First-principles data

r²SCAN+rVV10 predicts that the reaction AlMe3 → AlMe2* + Me* (dissociative adsorption) on uncovered Au(111) surface (1.16 nm² simulation cell) has a d(Al–C) at the TS (bond cleaved) of 2.88 angstrom and a lower limit of the transition-state imaginary frequency of 69 cm⁻¹.